Calculated properties

When orthorhombic LiC2N3 [Cmcm, orthorhombic] is calculated with HSE06+D3, the calculated VBM–CBM gap is 5.5 eV. When rhombohedral CaLa2Cu [R-3m, rhombohedral] is calculated with MS-PBEl, the calculated VBM–CBM gap is 0.0 eV. We ran DFT-HSE06 on tetragonal Y2Zn [I4/mcm, tetragonal] and found that its calculated VBM–CBM gap is 0.0 eV. When orthorhombic V2NbSb [Ama2, orthorhombic] (in the unit cell of Ti2NbSb) is calculated with DFT-r2SCAN, the calculated VBM–CBM gap is 0.0 eV. When monoclinic AlB3N3As [Cm, monoclinic] (in the unit cell of AlB3N3P) is calculated with DFT-r2SCAN, the calculated VBM–CBM gap is 0.0 eV. When orthorhombic BeCd3Se2Te2 [Fmm2, orthorhombic] is calculated with DFT-HSE06, the calculated VBM–CBM gap is 1.7 eV. We ran vdW-DF3-opt2 on In2NP [P3m1] (+1.5% biaxial strain in the (0001) plane) and found that its calculated VBM–CBM gap is 0.0 eV. When Ca3NF3 [P21/m] is calculated with DFT-HSE06, the calculated VBM–CBM gap is 3.4 eV. We ran DFT (LDA) on rhombohedral Sn2Pb5Si [R3m, rhombohedral] and found that its calculated VBM–CBM gap is 0.0 eV. When orthorhombic Ti4CoCuAl4 [Amm2, orthorhombic] is calculated with PBEsol+DMFT, the calculated VBM–CBM gap is 0.0 eV. We ran HSEsol on Mo2H [C2/m] and found that its calculated VBM–CBM gap is 0.0 eV. We ran MN15 on Ta2O5 [Pmmn] (-1.5% uniaxial strain along [010]) and found that its calculated VBM–CBM gap is 5.6 eV. Experiment gives unstrained Ta2O5 (phase not stated) a band gap of 4.0 eV (approximate).